At the hybrid DFT (HSE06) level, CaMg$_{5}$O$_{6}$ (C2/m) shows a computed minimum direct band gap of 6.15 eV.

According to r2SCAN+U, Ni2GeO4 (Pnma) has a computed minimum direct band gap of 3.01 eV.

According to hybrid DFT (HSE06), SrCu2GeS4 (P3221) has a computed minimum direct band gap of 2.51 eV.

According to hybrid DFT (HSE06), Zr2TiO6 (P42/mnm) has a computed minimum direct band gap of 4.28 eV.

According to hybrid DFT (HSE06), wurtzite-derived Zn$_{2}$PN$_{3}$ has a computed minimum direct band gap of 5.02 eV.

According to r2SCANh, ZnAlSbTe (R3m) has a computed minimum direct band gap of 2.15 eV, a computed band-gap energy (incl. SOC) of 1.92 eV, a mass density of 4.91 g/cm3 and a ΔE vs. competing phases of 11 meV per atom.

According to hybrid DFT (HSE06), Sr2AmTiO6 (P4/mmm) has a computed minimum direct band gap of 2.67 eV.

At the hybrid DFT (HSE06) level, Ag$_{2}$HgGeS$_{4}$ (I-42m) shows a computed minimum direct band gap of 1.26 eV, a mass density of 5.49 g/cm3 and a ΔE vs. competing phases of 13 meV per atom. When Ag2HgGeS4 (orthorhombic) is measured, the density is 5.629 g/cm³ (calculated from X-ray cell).

At the hybrid DFT (HSE06) level, CuAlTe2 (I-42d) shows a computed minimum direct band gap of 2.26 eV. In experiments on it, the band gap is 2.06 eV (approximate).

At the hybrid DFT (HSE06) level, calcite CaCO3 (R-3c) shows a computed minimum direct band gap of 7.33 eV.

According to hybrid DFT (HSE06), InAsSe (Pnma) has a computed minimum direct band gap of 1.21 eV.

At the r2SCANh level, ZnAlPS (R3m) shows a computed minimum direct band gap of 3.19 eV, a mass density of 3.22 g/cm3 and a ΔE vs. competing phases of -7 meV per atom.

At the r2SCANh level, Bi3GaO6 (Cmc21) shows a computed minimum direct band gap of 3.97 eV, a computed band-gap energy (incl. SOC) of 3.08 eV, a mass density of 8.52 g/cm3 and a ΔE vs. competing phases of 69 meV per atom.

According to HSE06+D3, ordered Hg$_{0.5}$Zn$_{0.5}$Te$_{0.5}$Se$_{0.5}$ (R3m) has a computed minimum direct band gap of 0.67 eV, a computed band-gap energy (incl. SOC) of 0.44 eV, a mass density of 7.08 g/cm3 and a ΔE vs. competing phases of 80 meV per atom.

At the hybrid DFT (HSE06) level, tialite (Al$_{2}$TiO$_{5}$) shows a computed minimum direct band gap of 5.01 eV.

According to hybrid DFT (HSE06), ZrIrBi (F-43m) has a computed minimum direct band gap of 0.91 eV.

According to hybrid DFT (HSE06), CaLaMgTaO$_{6}$ (P2$_{1}$) has a computed minimum direct band gap of 6.06 eV.

According to hybrid DFT (HSE06), AgCd2AlTe4 (I-42m) has a computed minimum direct band gap of 1.77 eV.

At the hybrid DFT (HSE06) level, KNb$_{3}$O$_{8}$ (P2$_{1}$/m) shows a computed minimum direct band gap of 4.44 eV and a mass density of 3.97 g/cm3.

At the HSEsol level, Tl$_{3}$NbSe$_{4}$ (I-43m) shows a computed minimum direct band gap of 2.57 eV, a computed band-gap energy (incl. SOC) of 2.18 eV, a mass density of 7.09 g/cm3 and a ΔE vs. competing phases of 0 meV per atom.

According to hybrid DFT (HSE06), Ga$_{2}$Te$_{2}$S (Cc) has a computed minimum direct band gap of 2.36 eV.

According to hybrid DFT (HSE06), Ir$_{2}$S$_{3}$ (Pbcn) has a computed minimum direct band gap of 1.83 eV.

According to hybrid DFT (HSE06), half-Heusler TiPtSn (F-43m) has a computed minimum direct band gap of 2.18 eV.

According to hybrid DFT (HSE06), CaFeO$_{4}$ (P2/c) has a computed minimum direct band gap of 2.28 eV.

At the hybrid DFT (HSE06) level, monoclinic Rb$_{2}$MoO$_{4}$ shows a computed minimum direct band gap of 6.10 eV.

At the hybrid DFT (HSE06) level, MgHgSe2 (Pmn21) shows a computed minimum direct band gap of 1.35 eV.

According to hybrid DFT (HSE06), rhombohedral La2NiMnO6 (R-3) has a computed minimum direct band gap of 3.31 eV.

According to hybrid DFT (HSE06), YAgTe$_{2}$ (P-42$_{1}$m) has a computed minimum direct band gap of 1.49 eV and a computed band-gap energy (incl. SOC) of 1.38 eV.

At the hybrid DFT (HSE06) level, chalcopyrite-type ZnGeP$_{2}$ shows a computed minimum direct band gap of 2.01 eV and a computed band-gap energy (incl. SOC) of 1.86 eV. As measured, it has a smallest direct gap of 2.37 eV (chalcopyrite, 300 K, A transition, pseudodirect material) and a band gap of 2.2 eV (chalcopyrite, 298 K).

According to DFT (r2SCAN), pyrochlore La$_{2}$Ce$_{2}$O$_{7}$ has a computed minimum direct band gap of 2.52 eV.

According to PBE0, BaHf(BO$_{3}$)$_{2}$ (R-3c) has a computed minimum direct band gap of 7.47 eV, a computed band-gap energy (incl. SOC) of 7.46 eV and a mass density of 5.49 g/cm3.

According to hybrid DFT (HSE06), Cu$_{2}$BeGeSe$_{4}$ (I-42m) has a computed minimum direct band gap of 0.88 eV, a mass density of 5.33 g/cm3 and a ΔE vs. competing phases of 24 meV per atom.